DFT results

At the r2SCAN level, an O atom (bonded to 4 In; 3.02 Å from the defect) at an O vacancy holding two H (charge +2; as one H on metal and a hydroxyl; the missing O was bonded to 4 In; nearest metals In at 2.1 Å, In at 2.2 Å, In at 2.3 Å, In at 2.7 Å and In at 3.6 Å) in amorphous mixed oxide of indium, gallium and zinc in the atomic proportions 4:1:1 (remark: not checked against measurements; a learned potential made the glass; includes a lasting rearrangement of the glass; without the cell's charged background, about 0.2 eV higher per unit of positive charge; with the core hole its sign may differ) shows a ΔEB(O 1s, initial state) with respect to the pristine-film O average of 0.21 eV and an O 1s binding energy shift in the initial-state approximation, relative to the same atom without the defect of -0.09 eV.

According to r2SCAN, an O atom (bonded to 1 Ga and 3 Zn; 3.20 Å from the defect) at an O vacancy (charge +2; the missing O was bonded to 1 In, 1 Ga and 2 Zn; nearest metals Ga at 2.2 Å, In at 2.4 Å, Zn at 2.7 Å, Zn at 2.9 Å and Ga at 3.3 Å) in a-InGaZnO4 (cooling rate 270 K/ps) (remark: not checked against measurements; a learned potential made the glass; without the cell's charged background, about 0.2 eV higher per unit of positive charge; with the core hole its sign may differ) has a ΔEB(O 1s, initial state) with respect to the pristine-film O average of 0.46 eV and an O 1s binding energy shift in the initial-state approximation, relative to the same atom without the defect of -0.19 eV.

According to r2SCAN, an O atom (bonded to 1 In, 1 Ga and 1 Zn; to 1 In, 1 Ga and 2 Zn without the defect; 3.41 Å from the defect) at interstitial H (charge -1; as H on metal; nearest metals Zn at 1.7 Å, In at 1.9 Å, Zn at 2.5 Å, In at 2.9 Å and Zn at 3.2 Å) in amorphous In-Ga-Zn oxide (In:Ga:Zn = 1:1:4) (remark: not checked against measurements; a learned potential made the glass; usually not the lowest form at this charge; without the cell's charged background, about 0.2 eV higher per unit of positive charge; with the core hole its sign may differ) has a ΔEB(O 1s, initial state) with respect to the pristine-film O average of 0.16 eV and an O 1s binding energy shift in the initial-state approximation, relative to the same atom without the defect of 0.20 eV.

At the r2SCAN level, an O atom (bonded to 2 In and 2 Ga; 3.75 Å from the defect) at an O vacancy (charge +2; the missing O was bonded to 1 In, 1 Ga and 1 Zn; nearest metals Zn at 2.1 Å, Ga at 2.7 Å, In at 2.9 Å, Zn at 3.4 Å and Ga at 3.5 Å) in amorphous mixed oxide of indium, gallium and zinc in the atomic proportions 1:2:1 (remark: not checked against measurements; a learned potential made the glass; includes a lasting rearrangement of the glass; without the cell's charged background, about 0.2 eV higher per unit of positive charge; with the core hole its sign may differ) shows a ΔEB(O 1s, initial state) with respect to the pristine-film O average of -0.11 eV and an O 1s binding energy shift in the initial-state approximation, relative to the same atom without the defect of -0.11 eV.